DFT results

Th2MnN4 in I4/mmm, no. 139 was studied in PBEsol, where its largest atomic magnetic moment equals 1.81 Bohr magnetons, its μ0M equals 0.00 T, its absolute value of the spin polarization at EF equals 0.00 % and its energy by which FM order is favored over the best competing order equals -332 meV per magnetic atom. Ti5NdSb in I4/mmm, no. 139 was studied in r2SCAN (remark: 4f moments left out; the magnetic order is undecided), where its largest atomic magnetic moment equals 0.91 Bohr magnetons, its μ0M equals 0.05 T, its absolute value of the spin polarization at EF equals 15 % and its energy by which FM order is favored over the best competing order equals -40 meV per magnetic atom. VTi2TeSe4 in C2/m, no. 12 was studied in r2SCAN+rVV10, where its largest atomic magnetic moment equals 2.20 Bohr magnetons, its μ0M equals 0.03 T, its absolute value of the spin polarization at EF equals 73 % and its energy by which FM order is favored over the best competing order equals -25 meV per magnetic atom. Within r2SCAN, TaFe4Si in Cmc21 is found to have a largest atomic magnetic moment of 2.99 Bohr magnetons, a μ0M of 1.34 T, an absolute value of the spin polarization at EF of 23 % and an energy by which FM order is favored over the best competing order of 73 meV per magnetic atom. Within r2SCAN, orthorhombic CuSrO2 is found to have a largest atomic magnetic moment of 0.50 Bohr magnetons, a μ0M of 0.00 T and an energy by which FM order is favored over the best competing order of -87 meV per magnetic atom. Within r2SCAN, BaScF in I4/mmm (remark: the magnetic order is undecided) is found to have a largest atomic magnetic moment of 0.62 Bohr magnetons, a μ0M of 0.13 T, an absolute value of the spin polarization at EF of 67 % and an energy by which FM order is favored over the best competing order of 0.0 meV per magnetic atom. Within r2SCAN+rVV10, Ca5P3 in P63/mcm, no. 193 (remark: the magnetic order is undecided) is found to have a largest atomic magnetic moment of 0.06 Bohr magnetons, a μ0M of 0.06 T and an absolute value of the spin polarization at EF of 6 %. CoNiCs2O4 in P-1, no. 2 was studied in r2SCAN+U, where its largest atomic magnetic moment equals 2.67 Bohr magnetons, its μ0M equals 0.00 T and its energy by which FM order is favored over the best competing order equals -287 meV per magnetic atom. FeLa2S4 in P-1, no. 2 was studied in HSE06+D3, where its largest atomic magnetic moment equals 3.38 Bohr magnetons, its μ0M equals 0.00 T and its energy by which FM order is favored over the best competing order equals -7 meV per magnetic atom. LaMo4Sb12 in Im-3 was studied in r2SCAN, where its largest atomic magnetic moment equals 1.73 Bohr magnetons, its μ0M equals 0.23 T, its absolute value of the spin polarization at EF equals 91 % and its energy by which FM order is favored over the best competing order equals 27 meV per magnetic atom. PtNi3 in P63/mmc, no. 194 was studied in r2SCAN, where its largest atomic magnetic moment equals 0.88 Bohr magnetons, its μ0M equals 0.69 T, its absolute value of the spin polarization at EF equals 69 % and its energy by which FM order is favored over the best competing order equals 48 meV per magnetic atom. In experiments on Ni0.75Pt0.25 (alloy), the saturation moment per atom is 0.44 μB. Within HSE06, Re2Ti2Ba5O13 in Cmcm, no. 63 (remark: the magnetic order is undecided) is found to have a largest atomic magnetic moment of 1.38 Bohr magnetons, a μ0M of 0.00 T and an energy by which FM order is favored over the best competing order of -85 meV per magnetic atom.